Calculated properties

Formula, Symmetry, System, Theory, LTC in the direction of easiest heat flow at 300 K from the phonon Boltzmann equation at the r2SCAN level [W/m-K], r2SCAN-BTE orientationally averaged lattice thermal conductivity at 300 K in the isotopically pure limit [W/m-K], "Four-phonon scattering rate of heat-carrying phonons normalized to their total rate at 300 K (Boltzmann equation, r2SCAN functional) [%]", Phonon MFP at 50% of cumulative κ_L at 300 K from the Boltzmann transport equation with r2SCAN [nm], κ_lat along the a axis at 300 K from the phonon Boltzmann equation in r2SCAN [W/m-K], κ_ph(300 K) parallel to b from the Peierls–Boltzmann equation at the r²SCAN level [W/m-K]
Cs₈AuTl₆In₅, R3̄c, temperature: 300, r2SCAN+rVV10, 0.21, 0.21, 15.3, 18.3, 0.20, 0.20